Kr (P63/mmc)
functional: QSGW
strong-absorption onset (α = 10 μm⁻¹): 12.74 eV
optical reflectivity at a wavelength of 589 nm: 2.244 %
real refractive index (589 nm): 1.352
optical constant k at λ = 589 nm: 0.000
real refractive index (193 nm): 1.392
optical constant k at λ = 193 nm: 0.000
experiment: Kr (solid, Fm-3m): refractive index = 1.346 (at 546.1 nm, solid at the triple point)